Calculated properties

GW (G₀W₀@PBE) predicts that Ba2TlO3Br (space group P4/nmm) has a calculated minimum vertical band gap of 1.985 eV.